Calculated properties

* bixbyite In2O3 (Ia-3), P on O's site, charge +2, spin 1/2, about C1 symmetry, nucleus: In with 6 O at 2.10 to 2.26 Å, 3.26 Å from the atom with the most spin: r2SCAN on HSE06 geometries (remark: this charge is never the stable one) quadrupole coupling eQVzz/h of ¹¹⁵In 167 MHz, net spin on the atom (in its Voronoi cell) 0.004 electrons